Simulation summary

When tetragonal Al1 In1 N3 Y1 (space group No. 107) (at 2.5 GPa) is calculated with DFT-PBEsol, the volumetric change is -1.362 %.